DFT results

MACE-MPA-0 (machine-learned potential) predicts that monoclinic MnFeB<sub>2</sub> [P2<sub>1</sub>/m] (+1% (001) biaxial strain) has an energy relative to the unstrained cell of 2.353 meV/atom and a mean in-plane stress, positive in tension of 4.783 GPa.